DFT results

PBE run on Zr2NbHfO8 (Fmm2, No. 42), neutral point defect Nb_Zr, 24-atom simulation cell (remark: doubtful: the average over energy may be far from the value at the Fermi level itself, and can even change the other way) finished: density of states within about 0.4 eV of the Fermi energy = 0.400 states/eV per atom